Calculated properties

Formula; Case; Theory; Remark; Quadrupole coupling C_Q of ¹⁷O [MHz]; Field-gradient asymmetry η
a-InGaZnO₄ model prepared by cooling at 3 K/ps; "O atom (bonded to 2 In and 1 Zn; 3.14 Å from the defect) at an O vacancy holding one H (charge +1; as H on metal; the missing O was bonded to 2 Ga and 2 Zn; nearest metals Zn at 1.6 Å, Zn at 2.2 Å, Ga at 2.3 Å, Ga at 2.6 Å and Ga at 3.5 Å)"; r²SCAN; "such values missed their lab check; a learned potential made the glass"; 5.05; 0.41